1. exchange reaction W(CH3)6(g) + Si2H6(g) → WH(CH3)5(g) + CH3SiH2SiH3(g): ωB97X-D3(BJ) entropy of reaction at 298 K and 1 bar 32.2 J/(mol K), zero-point vibrational energy contribution to the heat of reaction 0.8 kJ mol⁻¹
2. exchange reaction SnHCl(g) + BH3(g) → SnH2(g) + BH2Cl(g): ωB97X-D3(BJ) entropy of reaction at 298 K and 1 bar 2.0 J/(mol K), zero-point vibrational energy contribution to the heat of reaction -3.6 kJ mol⁻¹
3. homogeneous gas-phase protolytic reaction between AlH(CH3)Cl and HCl producing AlHCl2 and CH4: ωB97X-D3(BJ) entropy of reaction at 298 K and 1 bar -19.9 J/(mol K), zero-point vibrational energy contribution to the heat of reaction 11.1 kJ mol⁻¹
4. gas-phase protolysis Ta(N(CH3)2)5 + CH3CH(CH3)OH → Ta(CH3CH(CH3)O)(N(CH3)2)4 + HN(CH3)2: ωB97X-D3(BJ) entropy of reaction at 298 K and 1 bar 1.3 J/(mol K), zero-point vibrational energy contribution to the heat of reaction 1.5 kJ mol⁻¹
5. ligand-exchange reaction Mo(C3H5)(C5H5)(CO)2 + Al(CH3)2Cl → MoCl(C5H5)(CO)2 + Al(CH2CHCH2)(CH3)2 in the gas phase: ωB97X-D3(BJ) entropy of reaction at 298 K and 1 bar 26.9 J/(mol K), zero-point vibrational energy contribution to the heat of reaction -5.9 kJ mol⁻¹
6. the gas-phase addition Mo((CH3)3CN)2Cl2 + H2 → MoH((CH3)3CNH)((CH3)3CN)Cl2: ωB97X-D3(BJ) entropy of reaction at 298 K and 1 bar -115.2 J/(mol K), zero-point vibrational energy contribution to the heat of reaction 25.7 kJ mol⁻¹
7. the gas-phase addition WO2Cl2 + SiH3N(CH3)2 → WO(N(CH3)2)(SiH3O)Cl2: ωB97X-D3(BJ) entropy of reaction at 298 K and 1 bar -163.9 J/(mol K), zero-point vibrational energy contribution to the heat of reaction 4.9 kJ mol⁻¹
8. the gas-phase silylation Pt(CH3)3Cp + SiH4 → Pt(SiH3)(CH3)3 + CpH: ωB97X-D3(BJ) (remark: a species has a lower, rearranged form) entropy of reaction at 298 K and 1 bar 43.0 J/(mol K)
9. the gas-phase oxidative addition Ru(dmbd)(CO)2 + HF → RuH(dmbd)F(CO)2, dmbd: 2,3-dimethylbutadiene: ωB97X-D3(BJ) entropy of reaction at 298 K and 1 bar -146.0 J/(mol K), zero-point vibrational energy contribution to the heat of reaction 5.8 kJ mol⁻¹
10. gas-phase abstraction Ru(EtCp)(dmpd) + F → Ru(cyclo[C(CHCH3)CHCHCHCH])(dmpd) + HF, dmpd: 2,4-dimethylpentadienyl: ωB97X-D3(BJ) entropy of reaction at 298 K and 1 bar 33.2 J/(mol K), zero-point vibrational energy contribution to the heat of reaction -14.0 kJ mol⁻¹
11. the gas-phase ligand exchange Zr(CH3)F3 + Al(CH3)3 → Zr(CH3)2F2 + Al(CH3)2F: ωB97X-D3(BJ) entropy of reaction at 298 K and 1 bar 22.4 J/(mol K), zero-point vibrational energy contribution to the heat of reaction -2.3 kJ mol⁻¹
12. homogeneous gas-phase protolytic reaction between GaF3 and CH3SH producing Ga(CH3S)F2 and HF: ωB97X-D3(BJ) entropy of reaction at 298 K and 1 bar -6.4 J/(mol K), zero-point vibrational energy contribution to the heat of reaction 0.7 kJ mol⁻¹
13. the gas-phase protolysis AlH(CH3)2 + CH3C(O)OH → Al(CH3C(O)O)(CH3)2 + H2: ωB97X-D3(BJ) entropy of reaction at 298 K and 1 bar -67.9 J/(mol K), zero-point vibrational energy contribution to the heat of reaction -13.6 kJ mol⁻¹
14. gas-phase reaction of Rh(CH2CHCH2)(CO) with GeH4 giving the oxidative-addition product RhH(CH2CHCH2)(GeH3)(CO): ωB97X-D3(BJ) (remark: the bond is only partly broken in the product) entropy of reaction at 298 K and 1 bar -145.3 J/(mol K), zero-point vibrational energy contribution to the heat of reaction 6.7 kJ mol⁻¹
15. the gas-phase ligand exchange Ta(N(CH3)2)5 + Si2H6 → TaH(N(CH3)2)4 + CH3N(CH3)SiH2SiH3: ωB97X-D3(BJ) entropy of reaction at 298 K and 1 bar 50.9 J/(mol K), zero-point vibrational energy contribution to the heat of reaction -0.1 kJ mol⁻¹
16. the gas-phase protolysis NiCp(NO) + HCOOH → Ni(HCOO)(NO) + CpH: ωB97X-D3(BJ) (remark: spin-contaminated) entropy of reaction at 298 K and 1 bar 21.4 J/(mol K), zero-point vibrational energy contribution to the heat of reaction -5.4 kJ mol⁻¹
17. exchange reaction MoBr4(g) + SiH2I2(g) → MoBr3I(g) + SiH2BrI(g): ωB97X-D3(BJ) entropy of reaction at 298 K and 1 bar 15.5 J/(mol K), zero-point vibrational energy contribution to the heat of reaction 0.5 kJ mol⁻¹
18. the gas-phase reaction HCl + Si(OH)(OSiH3)3 → H2O + SiCl(OSiH3)3, second reactant: a molecular model of a lone silanol; surface modeled: silica: ωB97X-D3(BJ) entropy of reaction at 298 K and 1 bar -1.9 J/(mol K)
19. gas-phase reaction Mo((CH3)3CN)2(N(CH3)2)2 + SiH3OH → Mo((CH3)3CNH)((CH3)3CN)(N(CH3)2)2(OSiH3), second reactant: a molecular model of a lone silanol, in its smallest model; surface modeled: silica: ωB97X-D3(BJ) entropy of reaction at 298 K and 1 bar -212.0 J/(mol K), zero-point vibrational energy contribution to the heat of reaction 17.2 kJ mol⁻¹